Calculated properties

InGa2AlO6 [No. 146]
functional: r2SCANh
remark: doubtful: it includes the strain energy of another functional's geometry
energy of mixing from In3AlO6 and Ga3AlO6 in the R3 structure: 19.34 meV/atom